{"compound": "monoclinic ZrO2", "space_group": "P21/c", "system": "Cl on O's site next to interstitial H, charge -1, spin 1/2, on the O site with 3 Zr at a mean 2.09 Å, about C1 symmetry, nucleus: Cl with 1 H at 2.42 Å, 4 Zr at 2.44 to 2.85 Å and 3 O at 2.55 to 2.77 Å, part of the defect, 2.47 Å from the atom with the most spin", "method": "r2SCAN on HSE06 geometries", "quadrupolar coupling constant CQ of chlorine-35 [MHz]": 11.5, "spin-up minus spin-down electron count in the atom's Voronoi cell [electrons]": 0.020}